Ga4P3As in P3m1, No. 156, (11-20) in-plane biaxial strain of -0.5%
functional: DFT-PBEsol
remark: doubtful
static dielectric constant κ: 12.7

FrAuS in Cmcm, No. 63
functional: DFT-r2SCAN
static dielectric constant κ: 8.2

GaAl5P5As in Cm, -1% biaxial strain in the (001) plane
functional: DFT-PBEsol
static dielectric constant κ: 11.0

Rb2TaNbS6 in Imm2
functional: DFT-r2SCAN
static dielectric constant κ: 11.4